Computed values

formula & case & method & remark & result \\
\hline
Si(100)-(2×1), with one H on each dimer atom & band of the Si-Si stretch of Si bonded to three C and Si (mixed with the motion of the slab's own bonds; one mode per cell) at the reacting site after the step Si-H* + SiMe3(NMe2) → Si-SiMe3* + HNMe2, 1.2 nm² cell & DFT-PBEsol & not checked against measurements; the product may have lower forms; less sure, as it couples to atoms that were held & infrared intensity I⊥ (per cell, field perpendicular to the surface plane) 0.1 km/mol \\
SiO2(101) (α-cristobalite, 4.9 NH2/nm²) & band of the Si-N stretch of NH2 bonded to Si (mixed with the motion of the slab's own bonds; rock of NH2 bonded to Si; 2 modes per cell) at the reacting site before the step N-H* + HfCl4 → N-HfCl3* + HCl, cell area 1.6 nm² & DFT-PBEsol & not checked against measurements; one of several forms of this termination; rough, from few k-points & integrated IR absorption intensity per cell, summed over both in-plane polarisations 68 km/mol \\